Simulation summary

r²SCAN gives Ta migration by the vacancy mechanism in rutile GeO2 [P42/mnm] (path: the lowest for long-range travel along one line, on Ge's site, paired with a vacancy of Ge, charge -3) (remark: a rival form or path lies close; not checked against measurements) an energy barrier to migration with the cell volume changed hydrostatically by -1.5% of 4.380 eV, an energy barrier to migration with the cell volume changed hydrostatically by +1.5% of 4.023 eV, an Em at -2% biaxial (001) in-plane strain of 4.517 eV, an Em at +2% biaxial (001) in-plane strain of 3.801 eV, a diffusion barrier for the most favourable orientation under uniaxial [100] loading, strain -1% of 4.247 eV and a diffusion barrier for the most favourable orientation under uniaxial [100] loading, strain +1% of 4.148 eV.
r2SCAN on r2SCAN+rVV10 geometries predicts that one NO molecule in BPSG (Si28B6P4O75 model, Si:B:P = 14:3:2) (at one cell's bottleneck, in a ring of 7 Si, 1 B, 1 P and 9 O atoms, centred 2.21 Å from the nearest atom of the undisturbed glass, closest contact N to B 2.52 Å) (remark: not checked against measurements; the glass is a bond-switching model; the search can miss sites where the gas takes an electron or reacts) has a permeation barrier (highest point on the lowest-barrier path through the glass, relative to the free gas) of 0.65 eV and a migration energy Em (deepest site to the peak of the lowest-barrier path across the glass) of 0.76 eV.